DFT results

Fe2Co3Pt4 (C2/m) by SevenNet-0 (machine-learned potential) → shear modulus (Hill average) 48.79 GPa, Young's modulus (Hill average) 134.8 GPa, Poisson's ratio (Hill average) 0.382, longitudinal speed of sound in a polycrystal 4.168 km/s, transverse speed of sound in a polycrystal 1.822 km/s, elastic Debye temperature 257.8 K
MgAg2SiTeSe3 (Cm) by PET-OMat-S (machine-learned potential) → shear modulus (Hill average) 14.07 GPa, Young's modulus (Hill average) 38.21 GPa, Poisson's ratio (Hill average) 0.358, longitudinal speed of sound in a polycrystal 3.633 km/s, transverse speed of sound in a polycrystal 1.709 km/s, elastic Debye temperature 190.3 K